Computed values

3C-SiC (F-43m), W on C's site by DD-RSH-CAM => shortest W–C bond length, q = +4 2.06 angstrom, Δr(W) from the lattice site, q = +4 1.44 angstrom, shortest W–Si bond length, q = +2 2.27 angstrom, Δr(W) from the lattice site, q = +2 0.95 angstrom, shortest W–Si bond length, q = +1 2.25 angstrom, Δr(W) from the lattice site, q = +1 1.00 angstrom